Calculated properties

Mo(110) (clean surface), surface Mo atom (bonded to 10 Mo, and to W of the adsorbate; level with the adsorbate-free surface's top heavy atom; one of 2 alike) beside the adsorbed product of the step WF4* → WF3* + F* (earlier: WF6 dissociates at its bond to F, then the fragment gives F to the face), θ = 0.89 nm⁻²
functional: PBEsol ΔSCF on r2SCAN+rVV10 geometries
remark: its lab check passed, but had no case like this; the product may have lower forms
E_B(Mo 3d5/2) (E_F = 0, calibrated to one experimental line): 227.55 eV
Mo 3d5/2 core-level shift with respect to the substrate line: -0.35 eV